{"compound": "monoclinic YSc2In2N5(110) slab", "space_group": "C2/m", "system": "9.4 Å film", "method": "r²SCAN", "calculated E_gap [eV]": 0.9}
{"compound": "cerussite (lead carbonate)", "space_group": "Pnma", "system": "(010) surface plane, 5.2 Å film", "measured": "bulk PbCO3 (Pnma): band gap 4.4 eV", "method": "HSE06@PBE", "calculated E_gap [eV]": 5.5}
{"compound": "trigonal HgZnSSe(11-20) slab", "space_group": "P3m1", "system": "4.1 Å film", "method": "optB88-vdW", "calculated E_gap [eV]": 2.0}
{"compound": "α-quartz germania(0001) slab", "space_group": "P3221", "system": "7.6 Å film", "measured": "bulk GeO2 (hexagonal, quartz type, P3121): band gap 6.6 eV", "method": "GGA-PBE", "calculated E_gap [eV]": 2.8}